DFT results

BiSF (P3m1), sheet, 2 layers; mBEEF (remark: doubtful); CBM depth below vacuum 6.2 eV
KRhSe2 (P-3m1), (11-20) surface, 9.6 Å film; WC; CBM depth below vacuum 3.3 eV
HfSn$_2$Se$_6$ (P$\bar{3}$1m, trigonal), ultrathin sheet, 1 layer; HSE12s; CBM depth below vacuum 5.6 eV
YTlSSe (P6$_3$mc, hexagonal), (11$\bar{2}$0) facet, 6.0 Å film; TM; CBM depth below vacuum 2.6 eV
Pb2SnS2Se (P-3m1), (10-10) surface, 10.9 Å film; HSE06; CBM depth below vacuum 3.8 eV
Ga$_2$AlAs$_3$ (Cc, monoclinic), (0 1 0) facet, 3.5 Å film; HISS+SOC; CBM depth below vacuum 3.0 eV
CoCl3 (R-3), sheet, 1 layer; r2SCAN; CBM depth below vacuum 5.3 eV
ordered Cd$_{0.75}$Hg$_{0.25}$S$_{0.5}$Te$_{0.5}$ (P3m1, trigonal), (11$\bar{2}$0) facet, 8.7 Å film; PBEsol; CBM depth below vacuum 4.1 eV
tetragonal perovskite cesium strontium chloride, (1 0 0) facet, 11.6 Å film; PBEsol+D4+SOC; CBM depth below vacuum 2.0 eV
BaCuAs (I4$_1$md, tetragonal), (1 1 0) facet, 7.8 Å film; HSE06; CBM depth below vacuum 2.7 eV
SrCaHgP$_2$ (Cmc2$_1$, orthorhombic), (0 1 0) facet, 8.3 Å film; PBEsol; CBM depth below vacuum 2.1 eV
BaI$_2$O$_6$ (C2/c, monoclinic), (1 1 0) facet, 12.3 Å film; r2SCAN+D3(BJ)-ATM; CBM depth below vacuum 2.4 eV
ordered Si$_{1.5}$Ge$_{0.5}$C (Pmn2$_1$, orthorhombic), (1 0 0) facet, 9.3 Å film; r2SCAN; CBM depth below vacuum 4.7 eV
CaZrP2 (R3m), (11-20) surface, 3.8 Å film; SOGGA; CBM depth below vacuum 3.8 eV
NaScS$_2$ (R$\bar{3}$m, rhombohedral), (11$\bar{2}$0) facet, 5.6 Å film; PBEsol; CBM depth below vacuum 3.4 eV
Ce$_2$N$_2$Se (P$\bar{3}$m1, trigonal), (10$\bar{1}$1) facet, 6.1 Å film; PBEsol; CBM depth below vacuum 2.0 eV
Hf$_3$Se$_4$Te$_2$ (C2/m, monoclinic), ultrathin sheet, 1 layer; TM; CBM depth below vacuum 4.8 eV
ordered GaP$_{0.4}$As$_{0.4}$Sb$_{0.2}$ (C2, monoclinic), (1 0 0) facet, 13.4 Å film; TM; CBM depth below vacuum 3.8 eV
dibismuth tritelluride (Bi$_2$Te$_3$), ultrathin sheet; HSE12; CBM depth below vacuum 4.0 eV
K2Ag2GeSe4 (Fddd), (010) surface, 13.7 Å film; PBEsol+D3(BJ); CBM depth below vacuum 3.8 eV
ordered CdS$_{0.6}$Se$_{0.2}$Te$_{0.2}$ (Imm2, orthorhombic), (1 0 0) facet, 8.5 Å film; HSE06; CBM depth below vacuum 3.9 eV
Pb$_2$GeBr$_6$ (P$\bar{3}$1m, trigonal), ultrathin sheet, 4 layers; LDA; CBM depth below vacuum 4.4 eV
ordered GaP$_{0.6}$As$_{0.4}$ (Imm2, orthorhombic), (1 0 0) facet, 7.8 Å film; r2SCAN; CBM depth below vacuum 4.0 eV
ordered K$_2$Mg$_{0.5}$Cd$_{0.5}$Sn (P$\bar{6}$m2, hexagonal), (11$\bar{2}$0) facet, 7.8 Å film; r2SCAN+rVV10; CBM depth below vacuum 2.6 eV
SrBi2O6 (P-31m), (11-20) surface, 11.2 Å film; optB88-vdW; CBM depth below vacuum 6.4 eV
Hf2Ti2SnS10 (C2/m), sheet, 1 layer; r2SCAN+D3(BJ); CBM depth below vacuum 5.7 eV
TiCo$_2$NiSi$_2$ (Pmn2$_1$, orthorhombic), (1 0 0) facet, 3.6 Å film; LDA; CBM depth below vacuum 4.0 eV
Na$_2$TiTeO$_6$ (R$\bar{3}$, rhombohedral), (11$\bar{2}$0) facet, 10.8 Å film; HSE06; CBM depth below vacuum 4.0 eV
MgCdO2 (Pmmn), (010) surface, 9.0 Å film; HSEsol; CBM depth below vacuum 3.1 eV
CsHgBrI2 (P21/m), (010) surface, 10.1 Å film; r2SCAN; CBM depth below vacuum 3.7 eV
diyttrium triselenide (Y$_2$Se$_3$) (Fddd, orthorhombic), (0 0 1) facet, 18.1 Å film; r2SCAN; CBM depth below vacuum 3.5 eV
CsRhSe2 (P-3m1), (11-20) surface, 11.6 Å film; HISS; CBM depth below vacuum 2.2 eV